1. 4H-silicon carbide, nickel interstitial defect, spin magnetic moments of 1 and 0 μB in charge states +1 and 0, respectively: HSE06 + one-dimensional multiphonon theory (remark: the carrier changes its orbital on the way; from an extrapolated curve; near or past the s-wave limit, so it only shows fast capture; such values missed their lab check badly, and real capture can be far faster) hole capture cross-section σp at 300 K via direct multiphonon emission, defect charge q = 0 before capture 6e-15 cm², hole capture cross-section σp at 150 K via direct multiphonon emission, defect charge q = 0 before capture 6.9e-15 cm², hole capture cross-section σp at 450 K via direct multiphonon emission, defect charge q = 0 before capture 6e-15 cm², Cp (300 K, direct multiphonon capture, defect charge q = 0 before capture) 5.5e-08 cm³/s, activation energy of the hole capture cross section near 300 K for charge state 0 0.00 eV
2. diamond-cubic germanium, hydrogen-tin pair (H_{i}–Sn_{Ge}), spin magnetic moments of 1 and 0 μB in charge states 0 and -1, respectively: HISS + one-dimensional multiphonon theory with HSE06 coupling (remark: one charge is never the lowest (negative U); other routes probably dominate; such values missed their lab check badly, and real capture can be far faster) electron capture cross-section σn at 300 K via direct multiphonon emission, defect charge q = 0 before capture 1.8e-22 cm²
3. monoclinic ZrO2 (space group P21/c), S on O's site, on the O site with 3 Zr neighbours at a mean 2.09 Å, net spin 0 μB at charge 0 and 1 μB at charge -1: DD-r2SCAN + one-dimensional multiphonon theory with HSE06 coupling (remark: from an extrapolated curve; near or past the s-wave limit, so it only shows fast capture; such values missed their lab check badly, and real capture can be far faster) electron capture cross-section σn at 300 K via direct multiphonon emission, defect charge q = 0 before capture 8.4e-14 cm²
4. baddeleyite-type hafnium oxide, osmium substituting for hafnium, spin magnetic moments of 2 and 1 μB in charge states 0 and -1, respectively: DD-r2SCAN + one-dimensional multiphonon theory with HSE06 coupling (remark: the carrier changes its orbital on the way; such values missed their lab check badly, and real capture can be far faster) electron capture cross-section σn at 300 K via direct multiphonon emission, defect charge q = 0 before capture 3e-22 cm²
5. monoclinic gallium oxide, silver substituting for gallium, 6-fold O-coordinated Ga site, mean distance 2.00 Å, total magnetic moment 2 μB for q = 0 and 1 μB for q = -1: DD-r2SCAN + one-dimensional multiphonon theory with HSE06 coupling (remark: the host also self-traps holes; other routes probably dominate; such values missed their lab check badly, and real capture can be far faster) hole capture cross-section σp at 300 K via direct multiphonon emission, defect charge q = -1 before capture 1.9e-22 cm²
6. diamond cubic silicon (space group Fd-3m), carbon-gallium pair (C_{i}–Ga_{Si}), N↑ − N↓ equivalent to 1 μB at q = 0 and 0 μB at q = -1, higher-lying local minimum at q = 0: r2SCAN + one-dimensional multiphonon theory with HSE06 coupling (remark: from an extrapolated curve; other routes probably dominate; such values missed their lab check badly, and real capture can be far faster) hole capture cross-section σp at 300 K via direct multiphonon emission, defect charge q = -1 before capture 2e-18 cm²
7. beta-Si3N4 (space group P63/m), Sb on N's site, on the N site with 3 Si neighbours at a mean 1.74 Å, net spin 0 μB at charge -2 and 1 μB at charge -3: r2SCAN + one-dimensional multiphonon theory with HSE06 coupling (remark: it has rearranged away from the named sites; one charge is never the lowest (negative U); the repulsion is overstated; depends on where the coupling is taken; such values missed their lab check badly, and real capture can be far faster) electron capture cross-section σn at 300 K via direct multiphonon emission, defect charge q = -2 before capture 2.9e-20 cm²
8. wurtzite gallium nitride (space group P6_3mc), hydrogen-lithium pair (H_{i}–Li_{Ga}), spin magnetic moments of 2 and 1 μB in charge states +1 and 0, respectively: DD-r2SCAN + one-dimensional multiphonon theory with HSE06 coupling (remark: the carrier changes its orbital on the way; from an extrapolated curve; such values missed their lab check badly, and real capture can be far faster) hole capture cross-section σp at 300 K via direct multiphonon emission, defect charge q = 0 before capture 9.6e-15 cm²
9. IGZO (space group P2/m), sulfur substituting for oxygen, ordered-cation cell, O site, neighbours 1 Ga + 3 In, d_avg = 2.15 Å, M = 1 μB (q = +1), M = 0 μB (q = 0), metastable at q = +1: HISS + one-dimensional multiphonon theory with HSE06 coupling (remark: one charge is never the lowest (negative U); near or past the s-wave limit, so it only shows fast capture; such values missed their lab check badly, and real capture can be far faster) hole capture cross-section σp at 300 K via direct multiphonon emission, defect charge q = 0 before capture 2.2e-14 cm²
10. zinc blende Si0.5Ge0.5, cadmium substituting for silicon, alloy with ordered site occupancy, spin-only moment 1 μ_B at charge state -1, 0 μ_B at charge state -2: DD-r2SCAN + one-dimensional multiphonon theory with HSE06 coupling (remark: from an extrapolated curve; other routes probably dominate; such values missed their lab check badly, and real capture can be far faster) electron capture cross-section σn at 300 K via direct multiphonon emission, defect charge q = -1 before capture 5.9e-21 cm²
11. alpha-quartz silica, nitrogen substituting for oxygen, spin magnetic moments of 1 and 0 μB in charge states 0 and -1, respectively: HSE06 + one-dimensional multiphonon theory (remark: from an extrapolated curve; other routes probably dominate; such values missed their lab check badly, and real capture can be far faster) hole capture cross-section σp at 300 K via direct multiphonon emission, defect charge q = -1 before capture 3.9e-22 cm², hole capture cross-section σp at 150 K via direct multiphonon emission, defect charge q = -1 before capture 2.7e-22 cm², hole capture cross-section σp at 450 K via direct multiphonon emission, defect charge q = -1 before capture 1.3e-21 cm², Cp (300 K, direct multiphonon capture, defect charge q = -1 before capture) 2.2e-15 cm³/s, activation energy of the hole capture cross section near 300 K for charge state -1 0.05 eV
12. bixbyite In2O3 (space group Ia-3), Li on In's site, on the In site with 6 O neighbours at a mean 2.19 Å, net spin 1 μB at charge +1 and 0 μB at charge 0: DD-r2SCAN + one-dimensional multiphonon theory with HSE06 coupling (remark: the same atoms are lower as another defect; the carrier changes its orbital on the way; other routes probably dominate; depends on where the coupling is taken; such values missed their lab check badly, and real capture can be far faster) electron capture cross-section σn at 300 K via direct multiphonon emission, defect charge q = +1 before capture 3.6e-18 cm²
13. α-alumina, rhodium interstitial defect, N↑ − N↓ equivalent to 0 μB at q = +3 and 1 μB at q = +2, higher-lying local minimum at q = +3: r2SCAN + one-dimensional multiphonon theory with HSE06 coupling (remark: from an extrapolated curve; other routes probably dominate; such values missed their lab check badly, and real capture can be far faster) electron capture cross-section σn at 300 K via direct multiphonon emission, defect charge q = +3 before capture 6.4e-23 cm²
14. C (space group Fd-3m), Ru on C's site, net spin 0 μB at charge 0 and 1 μB at charge -1: r2SCAN + one-dimensional multiphonon theory with HSE06 coupling (remark: one charge would lose its carrier to a band; the carrier changes its orbital on the way; such values missed their lab check badly, and real capture can be far faster) electron capture cross-section σn at 300 K via direct multiphonon emission, defect charge q = 0 before capture 8e-17 cm²